## CsPa(PO4)2 (P-3)
r2SCAN shifted to the HSE06 gap results
refractive index at 589 nm (across c): 1.65
refractive index at 589 nm (along c): 1.67